{"formula": "clean α-Al₂O₃(11̄02) surface", "case": "etch step CH3Cl(g) → CH3 (on 1 O) + Cl (on 1 Al) (CH3Cl breaking its C-Cl bond), cell area 1.22 nm²", "xc": "transition-state theory on RPBE//r2SCAN+rVV10", "remark": "not checked against measurements", "log10 of the rate of crossing the barrier in s⁻¹ (from the gas at 1 Torr, per free site, 250 °C)": -14.1, "log10 of the rate of crossing the barrier in s⁻¹ (from the gas at 1 Torr, per free site, 600 °C)": -7.5}
{"formula": "α-cristobalite SiO2(101) with 4.9 single silanols per nm²", "case": "reaction O-Mn(EtCp)* + HCOOH → O-Mn(O2CH)* + EtCpH (co-reactant's ligand exchange; following O-H* + Mn(EtCp)2 → O-Mn(EtCp)* + EtCpH; the grafted Mn is bonded to one O and one OH of the surface), 1.63 nm² cell", "xc": "transition-state theory on RPBE//r2SCAN+rVV10", "remark": "r2SCAN+rVV10 missed its lab check on barriers; this method's largest rise lies between other states", "log10 of the rate of crossing the barrier in s⁻¹ (from the gas at 1 Torr, per free site, 300 °C)": 2.5, "log10 of the rate of crossing the barrier in s⁻¹ (from the gas at 1 Torr, per free site, 400 °C)": 2.3}